1. In3GaTe4 (space group P3m1): r²SCAN+D3(BJ) lowest zone-centre optic mode frequency (negative when imaginary) 16.58 cm⁻¹
2. GeGaSbSe4 (space group I-4m2): PET-OMAD-S (machine-learned potential) lowest zone-centre optic mode frequency (negative when imaginary) -105.9 cm⁻¹